Relaxed structures from a DFT study of the reaction O-H* + ZrCp(NMe2)3 → O-Zr(C5H5)(NMe2)2* + HNMe2 (first ligand exchange) on Ge(100)-(2×1), with one OH and one H on each dimer, and every OH on the same side of the row

They can include metastable forms and reference structures, such as a clean host or a free molecule. Learned potentials proposed many of the starting structures, and made any amorphous part.

A slab (C11Ge56H47N3O4Zr), relaxed in r2SCAN+rVV10 with the first 32 atoms held:
122
Lattice="11.3135 0 0 0 11.3135 0 0 0 32.5" pbc="T T F"
H 3.679 0.85 6.012
H 9.329 0.845 6
H 4.81 1.982 6.005
H 10.466 1.981 6.005
H 0.845 3.673 6
H 6.507 3.678 6.011
H 1.98 4.81 6.005
H 7.639 4.811 6.005
H 3.673 6.502 6
H 9.335 6.507 6.012
H 4.809 7.637 6.005
H 10.467 7.639 6.005
H 0.85 9.335 6.012
H 6.502 9.33 6
H 1.982 10.467 6.005
H 7.637 10.466 6.005
Ge 2.828 0 6.94
Ge 8.485 0 6.94
Ge 0 2.828 6.94
Ge 5.657 2.828 6.94
Ge 2.828 5.657 6.94
Ge 8.485 5.657 6.94
Ge 0 8.485 6.94
Ge 5.657 8.485 6.94
Ge 1.414 1.414 8.354
Ge 7.071 1.414 8.354
Ge 4.243 4.243 8.354
Ge 9.899 4.243 8.354
Ge 1.414 7.071 8.354
Ge 7.071 7.071 8.354
Ge 4.243 9.899 8.354
Ge 9.899 9.899 8.354
Ge 11.295 0.023 9.759
Ge 2.807 2.848 9.763
Ge 8.51 2.8 9.759
Ge 0.025 5.637 9.76
Ge 5.637 5.675 9.757
Ge 2.839 8.468 9.762
Ge 8.463 8.506 9.759
Ge 5.675 11.3 9.761
Ge 4.24 1.418 11.101
Ge 7.068 4.23 11.082
Ge 9.908 7.078 11.087
Ge 1.409 9.908 11.102
Ge 4.232 7.061 11.238
Ge 7.072 9.905 11.245
Ge 9.913 1.416 11.255
Ge 1.413 4.239 11.255
Ge 8.514 5.625 12.427
Ge 5.651 2.837 12.472
Ge 11.299 8.503 12.473
Ge 2.837 11.309 12.474
Ge 8.496 0 12.702
Ge 0.019 2.82 12.726
Ge 2.828 5.65 12.711
Ge 5.642 8.483 12.673
Ge 7.142 6.983 13.912
Ge 1.511 1.335 14.037
Ge 7.009 1.483 13.991
Ge 4.295 4.161 14.046
Ge 9.836 4.309 14.022
Ge 1.339 7.153 13.992
Ge 4.175 9.951 14.014
Ge 9.963 9.848 14.051
Ge 6.216 5.148 15.211
Ge 10.791 6.202 15.246
Ge 8.983 7.916 15.199
Ge 5.184 0.481 15.255
Ge 3.414 2.244 15.315
Ge 7.957 3.343 15.259
Ge 2.311 8.985 15.28
Ge 0.536 10.795 15.32
H 11.042 2.246 16.303
H 0.785 3.678 16.369
H 5.568 0.114 16.7
H 8.269 2.979 16.722
H 11.123 5.946 16.723
H 2.712 8.538 16.697
O 5.964 5.842 16.867
O 8.463 8.213 16.91
O 0.064 11.294 16.935
O 3.207 2.637 17.031
C 0.097 3.041 16.955
H 7.742 7.605 17.126
H 10.558 3.685 17.221
H 2.294 2.421 17.404
H 5.442 5.251 17.421
H 8.824 0.317 17.644
H 3.04 10.706 17.786
H 10.031 9.595 18.004
N 0.745 2.489 18.125
H 7.814 10.244 18.09
C 8.593 10.923 18.444
H 1.813 4.264 18.568
N 9.81 10.173 18.811
C 2.593 10.779 18.767
Zr 0.283 0.515 18.875
H 9.542 2.691 18.892
C 1.094 3.574 19.034
H 1.484 8.861 18.964
H 8.243 0.158 19.316
H 0.211 4.165 19.316
H 3.252 1.48 19.42
C 1.769 9.815 19.386
C 2.703 0.576 19.636
H 8.633 8.663 19.727
C 9.523 9.268 19.93
C 9.443 2.445 19.953
H 1.54 3.187 19.951
H 8.39 2.166 20.126
H 10.369 8.6 20.09
N 10.36 1.394 20.345
H 9.617 3.368 20.527
C 1.37 10.33 20.643
C 1.953 0.295 20.799
H 9.357 9.855 20.834
H 0.737 9.83 21.36
H 1.823 0.954 21.645
C 10.162 1.101 21.745
H 9.127 0.779 21.956
H 10.828 0.311 22.091
H 10.339 1.991 22.372

A slab (C11Ge56H47N3O4Zr), relaxed in r2SCAN+rVV10 with the first 32 atoms held:
122
Lattice="11.3135 0 0 0 11.3135 0 0 0 32.5" pbc="T T F"
H 3.679 0.85 6.012
H 9.329 0.845 6
H 4.81 1.982 6.005
H 10.466 1.981 6.005
H 0.845 3.673 6
H 6.507 3.678 6.011
H 1.98 4.81 6.005
H 7.639 4.811 6.005
H 3.673 6.502 6
H 9.335 6.507 6.012
H 4.809 7.637 6.005
H 10.467 7.639 6.005
H 0.85 9.335 6.012
H 6.502 9.33 6
H 1.982 10.467 6.005
H 7.637 10.466 6.005
Ge 2.828 0 6.94
Ge 8.485 0 6.94
Ge 0 2.828 6.94
Ge 5.657 2.828 6.94
Ge 2.828 5.657 6.94
Ge 8.485 5.657 6.94
Ge 0 8.485 6.94
Ge 5.657 8.485 6.94
Ge 1.414 1.414 8.354
Ge 7.071 1.414 8.354
Ge 4.243 4.243 8.354
Ge 9.899 4.243 8.354
Ge 1.414 7.071 8.354
Ge 7.071 7.071 8.354
Ge 4.243 9.899 8.354
Ge 9.899 9.899 8.354
Ge 11.294 0.02 9.759
Ge 2.808 2.848 9.758
Ge 8.503 2.811 9.76
Ge 0.018 5.638 9.761
Ge 5.638 5.681 9.76
Ge 2.852 8.466 9.76
Ge 8.461 8.505 9.76
Ge 5.676 11.291 9.762
Ge 4.24 1.413 11.092
Ge 7.076 4.255 11.094
Ge 9.895 7.072 11.093
Ge 1.416 9.899 11.091
Ge 9.891 1.407 11.242
Ge 1.416 4.242 11.245
Ge 4.256 7.081 11.252
Ge 7.064 9.89 11.255
Ge 5.664 2.829 12.448
Ge 8.489 5.663 12.478
Ge 0.003 8.482 12.452
Ge 2.838 11.303 12.464
Ge 11.307 2.823 12.686
Ge 2.837 5.667 12.687
Ge 5.662 8.483 12.741
Ge 8.481 11.301 12.701
Ge 1.471 1.34 13.986
Ge 6.993 1.479 13.994
Ge 4.321 4.185 13.988
Ge 9.842 4.306 14
Ge 1.351 7.138 13.989
Ge 9.956 9.805 14.003
Ge 4.167 9.977 14.043
Ge 7.169 7.007 14.059
Ge 3.346 2.319 15.21
Ge 6.224 5.089 15.249
Ge 0.521 10.778 15.231
Ge 5.122 0.557 15.271
Ge 7.997 3.309 15.254
Ge 10.841 6.14 15.26
Ge 9.082 7.921 15.316
Ge 2.286 8.997 15.266
H 6.179 9.203 16.279
H 5.223 7.733 16.568
H 5.476 0.282 16.739
H 8.369 2.92 16.692
H 11.235 5.763 16.698
H 2.581 8.622 16.726
O 0.144 0.015 16.904
O 2.934 2.895 16.872
O 5.782 5.561 16.954
O 8.873 8.382 17.006
C 5.63 8.625 17.045
H 2.271 2.322 17.276
H 10.831 10.728 17.326
H 5.201 4.918 17.392
H 7.947 8.187 17.408
H 4.786 9.261 17.36
H 8.608 5.474 17.632
H 3.031 5.731 17.871
H 7.274 10.253 18.118
N 6.496 8.288 18.156
H 3.851 7.172 18.487
H 7.122 3.51 18.718
C 8.348 5.369 18.675
C 3.458 6.184 18.779
C 6.869 9.526 18.837
H 3.462 3.544 19.148
C 7.566 4.34 19.247
H 6.014 9.989 19.348
N 4.501 5.366 19.375
Zr 6.197 6.529 19.418
H 2.632 6.376 19.479
H 9.288 7.172 19.566
H 7.651 9.345 19.576
C 8.704 6.273 19.702
C 3.996 4.123 19.911
H 4.817 3.515 20.29
C 7.442 4.604 20.629
H 3.297 4.304 20.742
C 8.143 5.796 20.911
N 5.645 7.581 21.128
H 6.892 4.014 21.346
H 3.706 6.778 21.305
H 7.52 8.498 21.464
C 4.396 7.421 21.846
H 8.228 6.261 21.88
C 6.537 8.398 21.924
H 3.903 8.391 22.013
H 6.137 9.413 22.066
H 4.56 6.974 22.84
H 6.685 7.967 22.928

A slab (C11Ge56H47N3O4Zr), relaxed in r2SCAN+rVV10 with the first 32 atoms held:
122
Lattice="11.3135 0 0 0 11.3135 0 0 0 32.5" pbc="T T F"
H 3.679 0.85 6.012
H 9.329 0.845 6
H 4.81 1.982 6.005
H 10.466 1.981 6.005
H 0.845 3.673 6
H 6.507 3.678 6.011
H 1.98 4.81 6.005
H 7.639 4.811 6.005
H 3.673 6.502 6
H 9.335 6.507 6.012
H 4.809 7.637 6.005
H 10.467 7.639 6.005
H 0.85 9.335 6.012
H 6.502 9.33 6
H 1.982 10.467 6.005
H 7.637 10.466 6.005
Ge 2.828 0 6.94
Ge 8.485 0 6.94
Ge 0 2.828 6.94
Ge 5.657 2.828 6.94
Ge 2.828 5.657 6.94
Ge 8.485 5.657 6.94
Ge 0 8.485 6.94
Ge 5.657 8.485 6.94
Ge 1.414 1.414 8.354
Ge 7.071 1.414 8.354
Ge 4.243 4.243 8.354
Ge 9.899 4.243 8.354
Ge 1.414 7.071 8.354
Ge 7.071 7.071 8.354
Ge 4.243 9.899 8.354
Ge 9.899 9.899 8.354
Ge 11.296 0.023 9.76
Ge 2.803 2.848 9.76
Ge 8.521 2.802 9.758
Ge 0.009 5.64 9.766
Ge 5.638 5.679 9.755
Ge 2.843 8.478 9.764
Ge 8.462 8.504 9.763
Ge 5.676 11.285 9.758
Ge 4.227 1.393 11.082
Ge 7.086 4.244 11.071
Ge 9.89 7.076 11.111
Ge 1.416 9.92 11.109
Ge 1.398 4.235 11.247
Ge 4.246 7.08 11.235
Ge 9.916 1.412 11.26
Ge 7.07 9.896 11.254
Ge 5.683 2.795 12.396
Ge 2.818 0.02 12.506
Ge 8.472 5.65 12.48
Ge 11.312 8.502 12.466
Ge 0.016 2.814 12.741
Ge 2.822 5.665 12.663
Ge 5.645 8.489 12.712
Ge 8.5 11.303 12.702
Ge 4.317 4.143 13.881
Ge 7.002 1.473 13.978
Ge 9.821 4.3 14.022
Ge 7.118 7.005 14.036
Ge 1.365 7.16 13.983
Ge 9.995 9.857 14.04
Ge 4.16 9.968 14.03
Ge 1.497 1.353 14.107
Ge 6.137 5.064 15.188
Ge 10.831 6.169 15.222
Ge 9.063 7.921 15.21
Ge 5.168 0.507 15.263
Ge 3.448 2.329 15.264
Ge 7.942 3.33 15.257
Ge 2.308 8.989 15.301
Ge 0.519 10.795 15.391
H 10.893 2.151 16.322
H 0.815 3.437 16.457
H 5.564 0.167 16.71
H 8.221 2.96 16.725
H 11.165 5.917 16.703
H 2.737 8.508 16.697
O 5.361 5.255 16.824
O 3.275 2.937 16.946
C 11.273 2.951 16.961
H 10.485 3.719 17.04
O 8.719 8.257 16.971
O 11.293 11.223 16.987
H 3.87 3.697 17.057
H 5.972 5.56 17.501
H 8.861 7.444 17.468
H 8.774 0.32 17.649
H 2.93 10.861 17.584
H 9.93 9.625 18.097
H 7.716 10.326 18.212
N 0.303 2.452 18.259
C 8.531 10.995 18.502
C 2.571 10.876 18.603
H 1.686 3.988 18.676
H 1.62 8.876 18.838
N 9.726 10.227 18.893
Zr 0.223 0.501 18.963
C 0.774 3.538 19.094
H 0.018 4.339 19.171
H 8.215 0.303 19.338
H 3.138 1.606 19.25
C 1.879 9.836 19.262
H 9.4 2.637 19.439
C 2.687 0.655 19.492
H 8.535 8.766 19.873
C 9.431 9.373 20.046
H 0.986 3.188 20.106
H 10.276 8.712 20.242
C 9.46 2.305 20.477
N 10.435 1.244 20.634
C 1.561 10.288 20.563
C 2.063 0.291 20.707
H 8.451 1.991 20.796
H 9.265 9.999 20.922
H 9.717 3.18 21.099
H 1.038 9.721 21.319
H 1.969 0.915 21.582
C 10.454 0.862 22.029
H 11.14 0.038 22.219
H 9.457 0.549 22.385
H 10.754 1.705 22.675

A slab (C11Ge56H47N3O4Zr), relaxed in r2SCAN+rVV10 with the first 32 atoms held:
122
Lattice="11.3135 0 0 0 11.3135 0 0 0 32.5" pbc="T T F"
H 3.678 0.85 6.012
H 9.329 0.845 6
H 4.81 1.982 6.005
H 10.466 1.981 6.005
H 0.845 3.673 6
H 6.507 3.678 6.011
H 1.98 4.81 6.005
H 7.639 4.81 6.005
H 3.673 6.502 6
H 9.335 6.507 6.012
H 4.809 7.638 6.005
H 10.467 7.639 6.005
H 0.85 9.335 6.012
H 6.502 9.33 6
H 1.982 10.467 6.005
H 7.637 10.466 6.005
Ge 2.828 0 6.94
Ge 8.485 0 6.94
Ge 0 2.828 6.94
Ge 5.657 2.828 6.94
Ge 2.828 5.657 6.94
Ge 8.485 5.657 6.94
Ge 0 8.485 6.94
Ge 5.657 8.485 6.94
Ge 1.414 1.414 8.354
Ge 7.071 1.414 8.354
Ge 4.243 4.243 8.354
Ge 9.899 4.243 8.354
Ge 1.414 7.071 8.354
Ge 7.071 7.071 8.354
Ge 4.243 9.899 8.354
Ge 9.899 9.899 8.354
Ge 11.289 0.018 9.763
Ge 8.496 2.798 9.762
Ge 2.809 2.853 9.757
Ge 0.025 5.649 9.76
Ge 5.634 5.674 9.762
Ge 2.836 8.457 9.761
Ge 8.468 8.51 9.76
Ge 5.69 11.301 9.757
Ge 4.263 1.432 11.081
Ge 7.056 4.226 11.097
Ge 9.918 7.097 11.096
Ge 1.394 9.882 11.098
Ge 1.416 4.249 11.244
Ge 4.23 7.06 11.248
Ge 7.089 9.913 11.249
Ge 9.885 1.401 11.255
Ge 8.526 5.625 12.408
Ge 2.871 11.283 12.395
Ge 5.633 2.843 12.51
Ge 11.283 8.518 12.53
Ge 11.311 2.825 12.673
Ge 2.817 5.654 12.728
Ge 5.659 8.491 12.66
Ge 8.492 11.307 12.756
Ge 1.512 1.316 13.878
Ge 7.168 6.993 13.881
Ge 6.986 1.487 14.037
Ge 9.846 4.31 14.001
Ge 1.33 7.144 14.028
Ge 4.192 9.967 13.98
Ge 4.272 4.178 14.1
Ge 9.962 9.855 14.162
Ge 7.967 3.37 15.248
Ge 6.236 5.179 15.198
Ge 5.124 0.504 15.279
Ge 3.298 2.234 15.264
Ge 10.793 6.159 15.292
Ge 8.964 7.886 15.271
Ge 2.354 8.99 15.252
Ge 0.649 10.837 15.274
H 5.468 0.101 16.722
H 8.303 3.09 16.72
H 11.145 5.767 16.737
H 2.778 8.619 16.682
O 6.064 5.944 16.839
O 0.595 0.334 16.861
O 2.671 2.526 16.92
O 8.296 8.145 16.926
H 1.964 1.872 17.075
H 7.572 7.515 17.068
H 8.428 10.528 17.188
H 7.994 0.927 17.429
H 5.682 5.347 17.49
H 9.677 0.416 17.561
H 0.436 11.036 17.672
C 8.643 0.113 17.783
H 0.442 8.459 17.759
H 11.155 3.104 17.922
H 9.534 2.568 18.389
H 10.121 8.805 18.353
C 11.177 8.814 18.629
H 2.34 9.816 18.616
C 10.488 2.925 18.78
H 6.836 9.851 18.914
N 0.289 10.144 19.035
H 6.375 0.224 19.179
N 8.448 11.17 19.203
H 10.304 3.897 19.263
H 0.015 8.067 19.425
C 1.688 10.148 19.436
C 7.093 10.759 19.477
H 1.714 2.723 19.557
N 11.058 1.972 19.709
H 2.005 11.158 19.71
Zr 10.255 0.11 20.103
C 0.945 2.51 20.315
H 1.876 9.481 20.292
H 6.953 10.56 20.538
H 0.742 3.453 20.846
H 1.374 1.809 21.035
H 8.534 9.24 21.725
H 11.185 8.876 21.806
C 10.663 9.797 22.023
C 9.267 9.987 21.99
C 9.002 0.027 22.316
H 8.029 0.494 22.359
C 11.265 11.028 22.381
H 1.012 11.204 22.489
C 10.238 0.668 22.569
H 10.374 1.705 22.834

A slab (Ge56H24O4), relaxed in r2SCAN+rVV10 with the first 32 atoms held:
84
Lattice="11.3135 0 0 0 11.3135 0 0 0 32.5" pbc="T T F"
H 3.678 0.85 6.012
H 9.329 0.845 6
H 4.81 1.982 6.005
H 10.466 1.981 6.005
H 0.845 3.673 6
H 6.507 3.678 6.011
H 1.98 4.81 6.005
H 7.639 4.81 6.005
H 3.673 6.502 6
H 9.335 6.507 6.012
H 4.809 7.638 6.005
H 10.467 7.639 6.005
H 0.85 9.335 6.012
H 6.502 9.33 6
H 1.982 10.467 6.005
H 7.637 10.466 6.005
Ge 2.828 0 6.94
Ge 8.485 0 6.94
Ge 0 2.828 6.94
Ge 5.657 2.828 6.94
Ge 2.828 5.657 6.94
Ge 8.485 5.657 6.94
Ge 0 8.485 6.94
Ge 5.657 8.485 6.94
Ge 1.414 1.414 8.354
Ge 7.071 1.414 8.354
Ge 4.243 4.243 8.354
Ge 9.899 4.243 8.354
Ge 1.414 7.071 8.354
Ge 7.071 7.071 8.354
Ge 4.243 9.899 8.354
Ge 9.899 9.899 8.354
Ge 11.293 0.022 9.76
Ge 2.807 2.849 9.76
Ge 8.509 2.812 9.759
Ge 0.016 5.634 9.76
Ge 5.637 5.679 9.76
Ge 2.852 8.469 9.76
Ge 8.463 8.505 9.761
Ge 5.673 11.29 9.76
Ge 4.238 1.41 11.092
Ge 7.08 4.252 11.091
Ge 9.895 7.067 11.093
Ge 1.423 9.909 11.092
Ge 9.901 1.417 11.249
Ge 1.408 4.238 11.249
Ge 4.244 7.074 11.249
Ge 7.065 9.894 11.249
Ge 5.68 2.812 12.437
Ge 0.023 8.469 12.439
Ge 2.826 0.008 12.482
Ge 8.482 5.664 12.481
Ge 8.482 0 12.692
Ge 11.31 2.828 12.718
Ge 2.824 5.657 12.691
Ge 5.653 8.485 12.718
Ge 1.477 1.349 14.047
Ge 7.006 1.482 14.01
Ge 4.327 4.164 13.95
Ge 9.823 4.314 14.021
Ge 7.133 7.005 14.046
Ge 1.349 7.138 14.011
Ge 9.983 9.821 13.955
Ge 4.166 9.971 14.021
Ge 3.401 2.316 15.237
Ge 9.055 7.97 15.238
Ge 5.151 0.511 15.273
Ge 7.968 3.336 15.279
Ge 6.175 5.099 15.251
Ge 10.807 6.168 15.274
Ge 2.312 8.992 15.279
Ge 0.52 10.757 15.252
H 5.517 0.162 16.725
H 8.329 2.963 16.725
H 11.173 5.817 16.725
H 2.674 8.62 16.726
O 3.123 3.01 16.88
O 5.689 5.583 16.911
O 8.768 8.656 16.882
O 0.041 11.247 16.913
H 5.003 4.99 17.243
H 10.674 10.652 17.254
H 8.259 8.061 17.442
H 2.632 2.41 17.452

A slab (C9Ge56H40N2O4Zr), relaxed in r2SCAN+rVV10 with the first 32 atoms held:
112
Lattice="11.3135 0 0 0 11.3135 0 0 0 32.5" pbc="T T F"
H 3.679 0.85 6.012
H 9.329 0.845 6
H 4.81 1.982 6.005
H 10.466 1.981 6.005
H 0.845 3.673 6
H 6.507 3.678 6.011
H 1.98 4.81 6.005
H 7.639 4.811 6.005
H 3.673 6.502 6
H 9.335 6.507 6.012
H 4.809 7.637 6.005
H 10.467 7.639 6.005
H 0.85 9.335 6.012
H 6.502 9.33 6
H 1.982 10.467 6.005
H 7.637 10.466 6.005
Ge 2.828 0 6.94
Ge 8.485 0 6.94
Ge 0 2.828 6.94
Ge 5.657 2.828 6.94
Ge 2.828 5.657 6.94
Ge 8.485 5.657 6.94
Ge 0 8.485 6.94
Ge 5.657 8.485 6.94
Ge 1.414 1.414 8.354
Ge 7.071 1.414 8.354
Ge 4.243 4.243 8.354
Ge 9.899 4.243 8.354
Ge 1.414 7.071 8.354
Ge 7.071 7.071 8.354
Ge 4.243 9.899 8.354
Ge 9.899 9.899 8.354
Ge 11.294 0.02 9.758
Ge 8.505 2.809 9.758
Ge 2.808 2.852 9.763
Ge 0.025 5.633 9.759
Ge 5.635 5.675 9.76
Ge 2.85 8.463 9.759
Ge 8.464 8.506 9.76
Ge 5.668 11.301 9.764
Ge 4.24 1.427 11.108
Ge 7.07 4.242 11.092
Ge 9.904 7.066 11.085
Ge 1.418 9.901 11.088
Ge 9.904 1.418 11.243
Ge 4.236 7.061 11.248
Ge 7.06 9.897 11.241
Ge 1.421 4.248 11.258
Ge 0.018 8.467 12.449
Ge 2.82 0.004 12.466
Ge 5.665 2.839 12.481
Ge 8.493 5.651 12.452
Ge 8.479 0.002 12.679
Ge 0.003 2.833 12.704
Ge 2.835 5.655 12.731
Ge 5.648 8.473 12.694
Ge 1.474 1.35 14.025
Ge 7.018 1.48 14.008
Ge 9.828 4.312 14.006
Ge 7.131 6.982 13.991
Ge 1.346 7.148 14.038
Ge 9.962 9.821 13.953
Ge 4.164 9.959 13.994
Ge 4.324 4.174 14.053
Ge 5.174 0.473 15.248
Ge 3.405 2.236 15.249
Ge 9.008 7.964 15.215
Ge 0.491 10.78 15.231
Ge 7.989 3.328 15.278
Ge 6.229 5.12 15.3
Ge 10.776 6.181 15.265
Ge 2.291 9.044 15.27
H 5.513 0.115 16.704
H 8.378 2.955 16.719
H 2.426 5.238 16.727
H 11.102 5.828 16.727
H 2.641 8.773 16.739
H 3.462 6.668 16.83
O 3.079 2.615 16.938
O 8.639 8.567 16.875
O 11.292 11.209 16.907
O 6.017 5.703 16.969
H 10.568 10.632 17.18
H 8.031 7.969 17.326
H 5.212 5.353 17.442
C 2.867 5.96 17.424
H 5.606 2.974 17.928
H 2.043 6.531 17.881
H 0.077 3.794 18.139
N 3.692 5.283 18.41
H 0.683 1.258 18.714
H 6.316 1.623 18.815
Zr 3.108 3.292 18.775
C 5.88 2.625 18.933
C 0.618 3.46 19.014
H 4.752 7.021 18.982
C 0.932 2.115 19.325
H 6.666 3.302 19.295
C 4.159 6.21 19.428
N 4.726 2.612 19.821
C 1.156 4.288 20.03
H 3.323 6.675 19.972
H 1.084 5.365 20.076
H 4.791 5.688 20.149
C 1.674 2.115 20.528
H 2.073 1.242 21.021
C 1.809 3.456 20.967
H 5.461 1.08 21.072
C 5.074 2.108 21.126
H 5.859 2.721 21.593
H 4.207 2.111 21.786
H 2.333 3.788 21.852

A slab (C9Ge56H40N2O4Zr), relaxed in r2SCAN+rVV10 with the first 32 atoms held:
112
Lattice="11.3135 0 0 0 11.3135 0 0 0 32.5" pbc="T T F"
H 3.679 0.85 6.012
H 9.329 0.845 6
H 4.81 1.982 6.005
H 10.466 1.981 6.005
H 0.845 3.673 6
H 6.507 3.678 6.011
H 1.98 4.81 6.005
H 7.639 4.811 6.005
H 3.673 6.502 6
H 9.335 6.507 6.012
H 4.809 7.637 6.005
H 10.467 7.639 6.005
H 0.85 9.335 6.012
H 6.502 9.33 6
H 1.982 10.467 6.005
H 7.637 10.466 6.005
Ge 2.828 0 6.94
Ge 8.485 0 6.94
Ge 0 2.828 6.94
Ge 5.657 2.828 6.94
Ge 2.828 5.657 6.94
Ge 8.485 5.657 6.94
Ge 0 8.485 6.94
Ge 5.657 8.485 6.94
Ge 1.414 1.414 8.354
Ge 7.071 1.414 8.354
Ge 4.243 4.243 8.354
Ge 9.899 4.243 8.354
Ge 1.414 7.071 8.354
Ge 7.071 7.071 8.354
Ge 4.243 9.899 8.354
Ge 9.899 9.899 8.354
Ge 11.294 0.023 9.763
Ge 2.807 2.847 9.76
Ge 8.51 2.804 9.758
Ge 0.021 5.636 9.759
Ge 5.636 5.678 9.76
Ge 2.84 8.472 9.764
Ge 8.465 8.505 9.758
Ge 5.677 11.293 9.758
Ge 4.244 1.413 11.091
Ge 7.076 4.239 11.083
Ge 9.902 7.073 11.089
Ge 1.412 9.912 11.11
Ge 1.409 4.236 11.247
Ge 4.233 7.069 11.243
Ge 7.074 9.901 11.245
Ge 9.904 1.416 11.256
Ge 8.502 5.639 12.449
Ge 2.84 0.01 12.481
Ge 5.668 2.823 12.45
Ge 11.305 8.488 12.468
Ge 8.487 0.001 12.706
Ge 0.007 2.827 12.721
Ge 2.822 5.647 12.696
Ge 5.65 8.487 12.686
Ge 1.497 1.351 14.042
Ge 7 1.483 14.006
Ge 4.308 4.154 13.988
Ge 9.831 4.314 14.028
Ge 7.135 6.99 13.959
Ge 1.336 7.132 13.997
Ge 9.958 9.832 14.029
Ge 4.186 9.966 14.016
Ge 6.186 5.129 15.219
Ge 8.984 7.944 15.236
Ge 0.568 10.743 15.247
Ge 5.158 0.506 15.279
Ge 3.396 2.301 15.298
Ge 7.957 3.346 15.267
Ge 10.78 6.199 15.268
Ge 2.332 8.967 15.252
H 5.558 0.138 16.719
H 8.303 2.99 16.726
H 11.127 5.903 16.734
H 2.668 8.597 16.707
O 5.806 5.729 16.877
O 8.478 8.379 16.912
O 0.232 11.171 16.922
H 10.966 2.626 17.041
O 3.178 2.918 16.955
H 7.762 7.797 17.197
H 0.714 4.009 17.332
H 5.186 5.136 17.319
H 2.431 2.514 17.475
H 2.862 0.175 17.804
C 0.147 3.209 17.827
H 10.677 3.69 18.435
H 8.697 1.116 18.527
H 3.641 10.046 18.459
N 1.028 2.364 18.616
H 9.19 9.799 18.644
C 3.187 11.008 18.737
Zr 0.413 0.357 18.808
H 3.974 0.335 19.16
C 9.282 0.617 19.287
H 2.236 3.96 19.294
C 9.533 10.539 19.355
C 1.65 3.12 19.691
N 2.073 10.833 19.658
H 2.322 2.478 20.264
C 9.946 1.242 20.373
H 0.903 3.539 20.383
C 10.364 10.308 20.474
H 9.945 2.299 20.593
H 2.873 9.126 20.602
H 10.746 9.347 20.787
C 2.484 10.125 20.845
C 10.614 0.238 21.107
H 3.285 10.662 21.373
H 1.648 10.006 21.532
H 11.224 0.396 21.984

A slab (C9Ge56H40N2O4Zr), relaxed in r2SCAN+rVV10 with the first 32 atoms held:
112
Lattice="11.3135 0 0 0 11.3135 0 0 0 32.5" pbc="T T F"
H 3.679 0.85 6.012
H 9.329 0.845 6
H 4.81 1.982 6.005
H 10.466 1.981 6.005
H 0.845 3.673 6
H 6.507 3.678 6.011
H 1.98 4.81 6.005
H 7.639 4.811 6.005
H 3.673 6.502 6
H 9.335 6.507 6.012
H 4.809 7.637 6.005
H 10.467 7.639 6.005
H 0.85 9.335 6.012
H 6.502 9.33 6
H 1.982 10.467 6.005
H 7.637 10.466 6.005
Ge 2.828 0 6.94
Ge 8.485 0 6.94
Ge 0 2.828 6.94
Ge 5.657 2.828 6.94
Ge 2.828 5.657 6.94
Ge 8.485 5.657 6.94
Ge 0 8.485 6.94
Ge 5.657 8.485 6.94
Ge 1.414 1.414 8.354
Ge 7.071 1.414 8.354
Ge 4.243 4.243 8.354
Ge 9.899 4.243 8.354
Ge 1.414 7.071 8.354
Ge 7.071 7.071 8.354
Ge 4.243 9.899 8.354
Ge 9.899 9.899 8.354
Ge 11.294 0.022 9.762
Ge 2.804 2.85 9.759
Ge 8.508 2.804 9.76
Ge 0.02 5.639 9.76
Ge 5.637 5.678 9.759
Ge 2.842 8.469 9.765
Ge 8.465 8.503 9.76
Ge 5.68 11.293 9.756
Ge 4.244 1.414 11.082
Ge 7.074 4.241 11.085
Ge 9.904 7.075 11.096
Ge 1.411 9.908 11.105
Ge 1.408 4.241 11.248
Ge 4.236 7.066 11.245
Ge 7.073 9.899 11.245
Ge 9.905 1.413 11.255
Ge 5.655 2.829 12.447
Ge 2.846 0.003 12.464
Ge 8.507 5.633 12.454
Ge 11.305 8.496 12.476
Ge 0.008 2.826 12.717
Ge 2.822 5.651 12.704
Ge 5.652 8.483 12.69
Ge 8.488 11.31 12.704
Ge 1.511 1.35 14.013
Ge 6.994 1.485 13.984
Ge 4.301 4.153 14.003
Ge 9.833 4.304 14.037
Ge 7.142 6.986 13.962
Ge 1.338 7.142 14.003
Ge 9.958 9.835 14.044
Ge 4.18 9.964 14.012
Ge 6.188 5.127 15.22
Ge 8.993 7.932 15.246
Ge 5.168 0.499 15.265
Ge 3.394 2.287 15.304
Ge 7.948 3.331 15.264
Ge 10.797 6.185 15.274
Ge 2.321 8.986 15.266
Ge 0.561 10.783 15.251
H 5.606 0.113 16.687
H 8.26 2.934 16.717
H 11.18 5.876 16.729
H 2.684 8.609 16.715
O 0.223 0.014 16.893
O 3.087 2.903 16.95
O 5.811 5.737 16.876
O 8.483 8.367 16.921
H 7.769 7.784 17.207
H 0.458 2.757 17.31
H 5.176 5.158 17.315
H 10.266 3.673 17.409
H 2.71 2.231 17.583
C 11.09 3.263 18.008
H 2.989 10.765 18.043
H 0.339 4.107 18.433
H 4.241 0.601 18.528
H 9.701 9.339 18.648
C 3.283 0.155 18.83
Zr 0.247 0.582 18.771
N 2.264 1.176 19.015
N 10.604 2.362 19.04
H 8.786 3.39 19.323
H 0.943 8.896 19.348
C 10.242 9.843 19.438
H 3.47 10.889 19.748
H 3.604 2.62 19.784
C 0.278 9.617 19.802
C 9.646 3.015 19.897
C 2.664 2.116 20.051
H 1.897 2.88 20.187
H 8.753 11.304 20.204
C 9.748 10.887 20.252
H 10.092 3.882 20.406
H 9.275 2.33 20.658
C 0.611 10.511 20.852
H 2.826 1.616 21.02
C 10.784 11.296 21.129
H 1.569 10.585 21.344
H 10.724 0.77 21.865
